Computed values

r2SCAN meta-GGA run on Sr₂Pd₂ZnGa intermetallic [No. 72] finished: reflectance (λ = 450 nm) = 49 %, reflectance (λ = 550 nm) = 62 %, reflectance (λ = 633 nm) = 66 %, reflectance (λ = 650 nm) = 67 %
r2SCAN meta-GGA run on Sc4RhGe8 [Pmm2] finished: reflectance (λ = 450 nm) = 53 %, reflectance (λ = 550 nm) = 54 %, reflectance (λ = 633 nm) = 53 %, reflectance (λ = 650 nm) = 53 %
r2SCAN meta-GGA run on In₉GaBi₂ intermetallic [No. 123] finished: reflectance (λ = 450 nm) = 83 %, reflectance (λ = 550 nm) = 82 %, reflectance (λ = 633 nm) = 83 %, reflectance (λ = 650 nm) = 84 %
r2SCAN meta-GGA run on Pt₃Cu₂Zn₄ intermetallic [No. 12] finished: reflectance (λ = 450 nm) = 54 %, reflectance (λ = 550 nm) = 62 %, reflectance (λ = 633 nm) = 68 %, reflectance (λ = 650 nm) = 69 %
r²SCAN+rVV10 run on Ba3Ta2S7 [Cmmm] finished: reflectance (λ = 450 nm) = 30 %, reflectance (λ = 550 nm) = 24 %, reflectance (λ = 633 nm) = 21 %, reflectance (λ = 650 nm) = 20 %
r2SCAN meta-GGA run on Pd₄Cu₂Zn₃ intermetallic [No. 164] finished: reflectance (λ = 450 nm) = 57 %, reflectance (λ = 550 nm) = 63 %, reflectance (λ = 633 nm) = 68 %, reflectance (λ = 650 nm) = 69 %
r2SCAN meta-GGA run on Y₂ZrRh₂ intermetallic [No. 71] finished: reflectance (λ = 450 nm) = 52 %, reflectance (λ = 550 nm) = 54 %, reflectance (λ = 633 nm) = 56 %, reflectance (λ = 650 nm) = 56 %
r2SCAN meta-GGA run on BaRhIrGe₂ (barium rhodium iridium germanide) [No. 119] finished: reflectance (λ = 450 nm) = 42 %, reflectance (λ = 550 nm) = 42 %, reflectance (λ = 633 nm) = 50 %, reflectance (λ = 650 nm) = 52 %
r2SCAN meta-GGA run on NiIr intermetallic [No. 166] finished: reflectance (λ = 450 nm) = 72 %, reflectance (λ = 550 nm) = 69 %, reflectance (λ = 633 nm) = 71 %, reflectance (λ = 650 nm) = 71 %
r2SCAN meta-GGA run on ZrSnTe (zirconium tin telluride) [No. 129] finished: reflectance (λ = 450 nm) = 48 %, reflectance (λ = 550 nm) = 48 %, reflectance (λ = 633 nm) = 48 %, reflectance (λ = 650 nm) = 48 %
r2SCAN meta-GGA run on ZrCo₄Si₂ (zirconium cobalt silicide) [No. 136] finished: reflectance (λ = 450 nm) = 52 %, reflectance (λ = 550 nm) = 62 %, reflectance (λ = 633 nm) = 60 %, reflectance (λ = 650 nm) = 60 %
r2SCAN meta-GGA run on MgCu3 [I4/mmm] finished: reflectance (λ = 450 nm) = 41 %, reflectance (λ = 550 nm) = 71 %, reflectance (λ = 633 nm) = 89 %, reflectance (λ = 650 nm) = 90 %
r2SCAN meta-GGA run on NdCoAl4 [Pmma] finished: reflectance (λ = 450 nm) = 51 %, reflectance (λ = 550 nm) = 52 %, reflectance (λ = 633 nm) = 55 %, reflectance (λ = 650 nm) = 56 %
r2SCAN meta-GGA run on Sc₃RuPt₂Ge₃ (scandium ruthenium platinum germanide) [No. 38] finished: reflectance (λ = 450 nm) = 46 %, reflectance (λ = 550 nm) = 44 %, reflectance (λ = 633 nm) = 46 %, reflectance (λ = 650 nm) = 47 %
r2SCAN meta-GGA run on Ba₂Zn₃Al₄Sn intermetallic [No. 115] finished: reflectance (λ = 450 nm) = 59 %, reflectance (λ = 550 nm) = 56 %, reflectance (λ = 633 nm) = 56 %, reflectance (λ = 650 nm) = 55 %
r2SCAN meta-GGA run on ScPdPtCu [I-4m2] finished: reflectance (λ = 450 nm) = 53 %, reflectance (λ = 550 nm) = 54 %, reflectance (λ = 633 nm) = 61 %, reflectance (λ = 650 nm) = 61 %
r2SCAN meta-GGA run on MgAg₄Ga₃ intermetallic [No. 12] finished: reflectance (λ = 450 nm) = 74 %, reflectance (λ = 550 nm) = 77 %, reflectance (λ = 633 nm) = 82 %, reflectance (λ = 650 nm) = 82 %
r2SCAN meta-GGA run on Sc₂Ni₄GaSi₃ (scandium nickel gallium silicide) [No. 115] finished: reflectance (λ = 450 nm) = 41 %, reflectance (λ = 550 nm) = 43 %, reflectance (λ = 633 nm) = 46 %, reflectance (λ = 650 nm) = 50 %
r2SCAN meta-GGA run on NiIr₅Ga₆ intermetallic [No. 10] finished: reflectance (λ = 450 nm) = 44 %, reflectance (λ = 550 nm) = 48 %, reflectance (λ = 633 nm) = 52 %, reflectance (λ = 650 nm) = 53 %
r2SCAN meta-GGA run on Ca₃Rh₂Au intermetallic [No. 123] finished: reflectance (λ = 450 nm) = 58 %, reflectance (λ = 550 nm) = 58 %, reflectance (λ = 633 nm) = 63 %, reflectance (λ = 650 nm) = 63 %
r²SCAN+U run on cubic NaWO₃ finished: reflectance (λ = 450 nm) = 6 %, reflectance (λ = 550 nm) = 69 %, reflectance (λ = 633 nm) = 75 %, reflectance (λ = 650 nm) = 76 %
r2SCAN meta-GGA run on Ru₂MoAl intermetallic [No. 123] finished: reflectance (λ = 450 nm) = 55 %, reflectance (λ = 550 nm) = 56 %, reflectance (λ = 633 nm) = 57 %, reflectance (λ = 650 nm) = 57 %
r2SCAN meta-GGA run on Au₄Sn₃Bi intermetallic [No. 65] finished: reflectance (λ = 450 nm) = 85 %, reflectance (λ = 550 nm) = 81 %, reflectance (λ = 633 nm) = 80 %, reflectance (λ = 650 nm) = 80 %
r2SCAN meta-GGA run on AcRhSiN [No. 129] finished: reflectance (λ = 450 nm) = 30 %, reflectance (λ = 550 nm) = 27 %, reflectance (λ = 633 nm) = 23 %, reflectance (λ = 650 nm) = 23 %